Simulation summary

The (001) surface of RuN2 (space group Pnnm) (4.0 Å film) was studied in GGA-PBEsol, where its mean density of states in a window of roughly ±0.2 eV centred on EF equals 0.527 states/eV per atom.
VMnFeAl (space group No. 216) was studied in SCAN+rVV10 (remark: doubtful), where its mean density of states in a window of roughly ±0.4 eV centred on EF equals 0.569 states/eV per atom, its spin polarization around the Fermi energy equals -95.56 % and its maximum local spin moment equals 1.365 Bohr magnetons.
Sc₄OsCl₄ (001) (space group No. 15) (12.1 Å film) was studied in GGA-PBEsol, where its calculated band-gap energy equals 0.00 eV.
Within SevenNet-0 (machine-learned potential), SrGeF₆ (space group No. 71) is found to have a cell volume per atom of 19.1 Å^3/atom.